Calculated properties

1. BaCaZn2Sn2 (space group Imm2), at 2 GPa: DFT-PBEsol V/N 26.1 Å^3/atom
2. tetragonal intermetallic Mg2Pt2ZnIn (space group No. 115), under an applied pressure of 2 GPa: DFT-HSE06 V/N 19.6 Å^3/atom
3. monoclinic La2Nb2SiO9 (space group No. 12): DFT-PBEsol V/N 12.8 Å^3/atom
4. orthorhombic intermetallic CoMoIrRh (space group No. 47): PET-OMat-S (machine-learned potential) V/N 13.6 Å^3/atom